DFT results

crystal	symmetry	system	functional	calculated electronic band gap [eV]
SnxMn1−xS (x = 0.938)	Pnma	random alloy	hybrid DFT (HSE06)	1.25